First-principles data

We ran HSE06 on Mg on Hf's site next to Ta on Hf's site in HfZrO4 (Pc) (polar orthorhombic phase, Hf and Zr in alternate (001) planes, charge -2, spin 1/2, about C1 symmetry, nucleus: Zr with 7 O at 2.04 to 2.27 Å, 3.41 Å from the atom with the most spin) (remark: hardly checked against measurements for such a metal; the isotropic part lacks core polarization) and found that its axial ⁹¹Zr hyperfine coupling b (A∥ = a + 2b) is -0.55 MHz.
When Ge on Zr's site next to Sc on Zr's site in monoclinic ZrO2 (P21/c) (charge 0, spin 1/2, about C1 symmetry, nucleus: Zr with 7 O at 2.04 to 2.33 Å, 2.17 Å from the atom with the most spin) is calculated with PBEsol on HSE06 geometries (remark: a lower, rearranged state exists; the isotropic part lacks core polarization), the axial ⁹¹Zr hyperfine coupling b (A∥ = a + 2b) is -0.86 MHz.